{"formula": "orthorhombic ordered W0.5Mo0.5Te2", "sg": "Pmmn", "case": "+0.75% uniaxial strain along [001]", "xc": "HSE06@PBE", "calculated band gap [eV]": 1.14}
{"formula": "TaHf5CN5", "sg": "P3m1", "xc": "LDA", "calculated band gap [eV]": 0.00}
{"formula": "tetragonal Rb2KTaO8", "sg": "I-42m", "xc": "GW (G₀W₀@PBE)", "calculated band gap [eV]": 6.21}
{"formula": "Mn3PtAs", "sg": "P-4m2", "xc": "r²SCAN", "calculated band gap [eV]": 0.00}